DFT results

formula & symmetry & system & method & remark & electron affinity [eV] & measured \\
\hline
Hf5SSe8Te & Cm & sheet, 2 layers & vdW-DF-cx & - & 5.08 & - \\
Cd3S2Te & P63mc & (10-10) surface, 3.7 Å film & PBEsol & - & 3.74 & - \\
Al$_{3}$PAs$_{2}$ (100) & I-4m2 & 4.0 Å slab & HSE06 & - & 3.53 & - \\
ordered SrS$_{0.2}$Se$_{0.8}$ (100) & I4/mmm & 4.4 Å slab & HSE06 & - & 1.93 & - \\
Ca$_{2}$MgSe$_{3}$ (100) & Immm & 4.0 Å slab & HISS & - & 2.29 & - \\
AgCuHgSiS$_{4}$ (100) & I-4 & 5.5 Å slab & r²SCAN+D3(BJ)-ATM & - & 4.67 & - \\
silicon monotelluride & Cmc2$_{1}$ & 2D sheet, 3-layer slab & rVV10 & - & 4.36 & - \\
AgH$_{3}$NBr (010) & P2$_{1}$/m & 14.8 Å slab & rev-vdW-DF2 & - & 3.00 & - \\
BaYNO & Pca21 & (110) surface, 10.9 Å film & r²SCAN+rVV10 & - & 0.97 & - \\
HfGeO4 & P-421m & (100) surface, 4.6 Å film & r²SCAN & - & 4.61 & - \\
Na$_{4}$InBr$_{5}$ (110) & I4/m & 13.5 Å slab & HSE06 & - & 1.48 & - \\
AgInHfS$_{3}$ (010) & Cmcm & 22.5 Å slab & PBEsol & - & 4.49 & - \\
Ba$_{4}$PoI$_{4}$ (110) & C2/m & 9.2 Å slab & r²SCAN & - & 2.38 & - \\
InSbS & C2/m & sheet, 4 layers & LDA & - & 4.28 & - \\
ordered Cd$_{0.5}$Zn$_{0.5}$S (110) & Pmn2$_{1}$ & 13.7 Å slab & HSE06 & - & 3.80 & - \\
Ti$_{3}$Pt$_{2}$NiSi$_{3}$ (100) & Imm2 & 8.1 Å slab & HISS & - & 4.01 & - \\
CsCdAs & P4/nmm & (100) surface, 9.2 Å film & LDA & - & 2.49 & - \\
Zn$_{2}$NI (001) & Pnma & 11.8 Å slab & PBEsol & - & 4.17 & - \\
zirconium monotelluride & - & neutral Zr on the Te site in a sheet, 36-atom supercell & HSE06 & doubtful & 3.63 & - \\
ordered Rb$_{0.5}$Li$_{0.5}$Cl (100) & P4/nmm & 9.4 Å slab & r²SCAN+rVV10 & - & 1.06 & - \\
potassium trifluorostannate(II) & R-3 & (10-11) slab, 21.4 Å slab & HISS & - & 0.99 & - \\
rock salt silver chloride (001) & - & 16.3 Å slab & LDA & - & 5.07 & AgCl (Fm-3m): electron affinity = 3 eV \\
1T-SnSSe & - & 2D sheet, 2-layer slab & HSE06@PBE & doubtful & 5.36 & - \\
SrSbO$_{2}$Cl (110) & P2$_{1}$/m & 10.5 Å slab & WC & - & 2.61 & - \\